Calculated properties

formula	symmetry	system	method	result
ScCu2GaO4	P-3m1, no. 164	constrained to the ScCu2InO4 lattice	SevenNet-l3i5+D3(BJ) (machine-learned potential)	lowest optical phonon at the zone centre (negative if imaginary) 57.23 cm⁻¹
HfZr2TiN4	Pmm2, no. 25	-	PBEsol	lattice constant a 3.154 Å; lattice constant b 4.471 Å; lattice constant c 6.315 Å; density 8.669 g/cm³; mean distance to the nearest neighbour 2.199 Å
LiAg2Sn	P4/mmm	-	PBE+D3	density of states within about 0.4 eV of the Fermi level 0.311 states/eV per atom
TaSi2	I4/mmm	-	optB88-vdW	lowest optical phonon at the zone centre (negative if imaginary) 252.5 cm⁻¹